(100) SnSi2Ge3 surface (#31), film thickness: 6.2 Å, termination: H by HSE06@PBE => computed lowest direct band-gap energy E_dir 2.159 eV